First-principles data

| compound | space group | system | functional | average DOS within approximately ±0.2 eV of the Fermi level [states/eV per atom] | average band velocity magnitude at EF [10⁵ m/s] | energy relative to the unstrained structure [meV atom⁻¹] | shearing stress [GPa] |
|---|---|---|---|---|---|---|---|
| orthorhombic TaNb | Cmmm | +1.5% shear strain between [010] and [001] | DFT (PBEsol) | 1.382 | 5.428 | 0.647 | 0.874 |